Calculated properties

When amorphous HfO2 with a starting OH coverage of 6.7 nm⁻² and an adsorbed HF loading of 6.7 nm⁻² (1.20 nm² cell) is calculated with r²SCAN+rVV10 (remark: a rebuilt layer, which a real surface needn't reach; from a provisional projection; one patch of a glass that a learned potential made), the mean ICOHP for H-O pairs where the added H binds to 1 O is -9.17 eV and the ⟨ICOBI⟩(H–O), added H, CN_O = 1 is 0.73.